crystal & system & functional & remark & highest harmonic wavenumber of the defect's atoms, with the host held [cm-1] & Bader charge of that F [e] \\
\hline
F on O's site in amorphous InGaZnO4 & charge -1, as a fluoride ion, with two electrons trapped near it, with F bonded to Ga at 1.97 Å, Zn at 2.20 Å, In at 2.27 Å & r2SCAN meta-GGA & a learned potential made the glass; in a larger cell the conduction band may take its electrons & 354 & -0.81 \\